HSE06 gives the (101) surface of V5Cr4Ni [P4/mmm] (5.7 Å film) (remark: doubtful: it includes the strain energy of another functional's geometry) a surface energy of 3.19 J/m2.
GGA-PBEsol gives the (1 0 0) surface plane of NiIn3 [P42/mnm] (10.1 Å thick) a work function of 4.14 eV.
r2SCAN+SOC predicts that FrLuS2 [P63/mmc] has an electron effective mass of 0.45 m_e.
GGA-PBEsol predicts that the (11-20) surface plane of LaIrAl2 [R3m] (10.9 Å thick) has a surface energy of 1.35 J/m2.
r²SCAN predicts that carbon incorporated on the nitrogen sublattice (C_N) in In4NP2As [Pmm2] (on 1 of 4 sublattice sites) has a lattice constant a of 3.983 Å, a lattice constant b of 8.190 Å, a lattice constant c of 5.746 Å, a mean distance from the doped site to its 4 nearest neighbours of 2.220 Å and a change in volume per atom of 0.209 %.
r²SCAN predicts that MnNi3Ga2 [P-3m1] has a density of states within about 0.2 eV of the Fermi level of 0.588 states/eV per atom, a spin polarisation near the Fermi level of -29.29 %, a shear modulus (Hill average) of 41.68 GPa, a Young's modulus (Hill average) of 115.2 GPa, an elastic constant C11 of 277.9 GPa and an elastic constant C12 of 129.5 GPa.
HSE06 gives the (1 1 0) surface plane of FePt4Pd [P4/mmm] (7.7 Å thick) (remark: doubtful: it includes the strain energy of another functional's geometry) a surface energy of 1.92 J/m2.
optB86b-vdW predicts that Y2Ga2ICl7 [P1] (remark: doubtful: it includes the strain energy of another functional's geometry) has an energy of mixing from YGaI4 and YGaCl4 in the C2/m structure of 8.328 meV/atom.
r2SCAN+D3(BJ) gives a neutral vanadium monovacancy (v_V) (next to 3 S and 3 Se) in WVS3Se [P3m1] (36-atom host supercell) a largest spin moment on one atom of 0.939 μB.
r²SCAN predicts that the (1 0 1) surface plane of EuFe2P2 [I4/mmm] (3.5 Å thick) has a surface energy of 1.20 J/m2.
WC predicts that CaH4O2Br2 [C2/m] has a formation energy of -1.47 eV/atom.
GGA-PBEsol predicts that AuAgCuIn3 [C2/m] has a formation energy of -0.03 eV/atom.